First-principles data

We ran PBEsol on a Cd substitutional on In (Cd$_{In}$) (site 3 of 3) in triclinic In$_{6}$AlSb$_{7}$ in No. 1 (1/12 substitution) and found that its lattice constant a is 6.450 Å, its lattice constant b is 7.901 Å, its lattice constant c is 10.21 Å, its mean distance from the doped site to its 4 nearest neighbours is 2.780 Å and its change in volume per atom is -0.844 %.